[r²SCAN] interstitial H in amorphous Ga-Zn oxide (Ga:Zn = 1:1), charge -1, as a hydroxyl whose O is bonded to Zn at 1.89 Å, Zn at 1.97 Å, with the next O 1.81 Å from H (remark: a learned potential made the glass; this method's wavenumbers just missed their lab check): harmonic wavenumber of the O–H stretching mode = 3369 1/cm, O–H distance = 0.984 Å, net Bader charge of H = 0.61 e